First-principles data

crystal; case; theory; remark; highest filled level relative to the wurtzite phase's (aligned at the anions) [eV]; lowest empty level relative to the wurtzite phase's (aligned at the anions) [eV]
layered hexagonal Ga0.75Sc0.25N doped with 2.08 cat% In, held flat; zero pressure, one Ga35Sc12InN48 SQS; HSE06 on r2SCAN+rVV10 geometries; not checked against measurements; 0.80; -0.01